Simulation summary

formula	symmetry	system	functional	remark	result
Pt2Si (diplatinum silicide)	I4/mmm	freestanding 1.29 nm (001) film, 9 atomic planes, both outermost planes Si, [110] transport at 300 K	DFT-r2SCAN	not checked against measurements	G_ball/W (ΔEF = -0.2 eV) 8.98 G₀/nm; G_ball/W (ΔEF = -0.1 eV) 8.53 G₀/nm; G_ball/W (ΔEF = +0.1 eV) 6.81 G₀/nm; G_ball/W (ΔEF = +0.2 eV) 6.91 G₀/nm
wurtzite GaN	P63mc	Fe on Ga's site next to interstitial Li, charge 0, spin 2, about Cs symmetry, nucleus: Ga with 4 N at 1.92 to 1.95 Å, 3.01 Å from the atom with the most spin	DD-PBE0 on HSE06 geometries	the isotropic part lacks core polarization	isotropic hyperfine parameter a(⁶⁹Ga) 8.84 MHz; Ga-69 dipolar hyperfine constant A_dip (A∥ = A_iso + 2A_dip) 0.80 MHz